DFT results

ordered Ba0.5Sr0.5O in R-3m, no. 166, (10-14)-oriented surface | r2SCAN+rVV10 | γ_surf: 0.61 J m⁻²
CdCs2Te2 in Ibam, no. 72, (130)-oriented surface | r2SCAN+rVV10 | γ_surf: 0.23 J m⁻²